* Sc2Zn (space group Pnma): r²SCAN interband ε2 at 3 eV 11, interband ε2 at 5 eV 4.0
* LaZn (space group Pnma): r²SCAN interband ε2 at 0.5 eV 42, interband ε2 at 0.75 eV 34, interband ε2 at 1 eV 34, interband ε2 at 1.25 eV 35, interband ε2 at 1.5 eV 34, interband ε2 at 2 eV 27
* Pd6CuSn2 (space group P42/mnm): r²SCAN interband ε2 at 3 eV 8.4, interband ε2 at 5 eV 6.0
* HfZr2Ni2 (space group P4/mbm): r²SCAN interband ε2 at 3 eV 13, interband ε2 at 5 eV 8.1
* AgIr4S8 (space group C2/m): r²SCAN interband ε2 at 0.5 eV 5.6, interband ε2 at 0.75 eV 5.0, interband ε2 at 1 eV 5.3, interband ε2 at 1.25 eV 4.7, interband ε2 at 1.5 eV 4.2, interband ε2 at 2 eV 6.8
* La4Au5Ge2 (space group P2/m): r²SCAN interband ε2 at 3 eV 9.6, interband ε2 at 5 eV 8.7
* Y6Ir2Ge (space group Immm): r²SCAN interband ε2 at 0.5 eV 62, interband ε2 at 0.75 eV 41, interband ε2 at 1 eV 30, interband ε2 at 1.25 eV 27, interband ε2 at 1.5 eV 24, interband ε2 at 2 eV 19
* YHf2B6 (space group P6/mmm): r²SCAN interband ε2 at 3 eV 14, interband ε2 at 5 eV 7.7
* BaRhAl4Si2 (space group P4/mmm): r²SCAN interband ε2 at 3 eV 16, interband ε2 at 5 eV 9.0
* Rh2ZrGa (space group Fm-3m): r²SCAN interband ε2 at 3 eV 19, interband ε2 at 5 eV 14
* Ti3Ga5 (space group Cmcm): r²SCAN interband ε2 at 3 eV 13, interband ε2 at 5 eV 19
* ScHfIrPd (space group F-43m): r²SCAN interband ε2 at 3 eV 6.7, interband ε2 at 5 eV 14